Calculated properties

| Formula | Symmetry | Theory | Average volume per atom [Å³ per atom] |
|---|---|---|---|
| AcSeBr | P21/c | r2SCAN+rVV10 | 35.3 |